formula, symmetry, case, measured, theory, remark, result
Cd4S3Se, "I4/mmm, tetragonal", +2% uniaxial strain along [100], -, r2SCAN-L, -, "energy relative to the unstrained cell 2.127 meV/atom; uniaxial stress, positive in tension 1.833 GPa"
PSeCl, R3m, -, -, PET-OMAD-S+D3(BJ) (machine-learned potential), without LO-TO splitting, highest zone-center phonon frequency 398 cm-1
Al5GaN4P2, "P3m1, trigonal", -, -, LAK, doubtful: it includes the strain energy of another functional's geometry, formation energy -0.91 eV/atom
Zn4MgS3Te2, "Imm2, orthorhombic", -, -, HSE06, without LO-TO splitting, highest zone-center phonon frequency 354 cm-1
AlFeO4, "P2_1/c, monoclinic", -, -, PBEsol, not the ground state, bulk modulus 223 GPa
SnCu4Au, "F-43m, cubic", -, -, r2SCAN, -, density 11.17 g/cm³; mean distance to the nearest neighbour 2.604 Å; lattice constant a 6.972 Å; mean distance from the Au site to its 16 nearest neighbours 2.922 Å
PtRu, "P-6m2, hexagonal", -, -, r2SCAN, -, volume 14.4 Å³/atom
MoV2Nb, "F-43m, cubic", -, -, HISS, -, volume 14.7 Å³/atom
Cd3Mg2S5, "Imm2, orthorhombic", "+2% biaxial strain in the (100) plane, other dimensions held", -, HSE06, -, computed band gap 2.59 eV
SnCd3Se4, "I-42m, tetragonal", -, -, HSE06, -, volume 31.2 Å³/atom
InS, "F-43m, cubic", -, InS (Pnnm): formation enthalpy = -138.1 kJ/mol (298.15 K), MS-B86bl, doubtful: it includes the strain energy of another functional's geometry, formation energy -0.13 eV/atom
PtAgIrNb, "Pmmm, orthorhombic", on the lattice of NbIrRhPt, -, HSE03, -, computed band gap 0.00 eV